Q: What does r²SCAN+rVV10 give for Hf<sub>0.5</sub>Zr<sub>0.5</sub>O<sub>2</sub>:(Sr,Ta) in the polar Pca2₁ phase, on 6.25% and 12.5% of cation sites respectively (stress-free, one quasi-random Hf13Zr13Ta4Sr2O64 cell)?
A: The mean static permittivity (at fixed strain) is 26.1, the static permittivity along the long axis a (at fixed strain) is 21.3, the static permittivity along b (at fixed strain) is 29.5 and the static permittivity along the polar axis c (at fixed strain) is 27.5.

Task: estimate the r²SCAN+rVV10 result for Zn-W co-doped m-Hf<sub>0.5</sub>Zr<sub>0.5</sub>O<sub>2</sub> (P21/c), 6.25 cat% Zn and 6.25 cat% W (stress-free, one quasi-random Hf14Zr14Zn2W2O64 cell).
Answer: mean static permittivity (at fixed strain) 20.0, lowest principal static permittivity (at fixed strain) 16.4, middle principal static permittivity (at fixed strain) 21.2 and highest principal static permittivity (at fixed strain) 22.3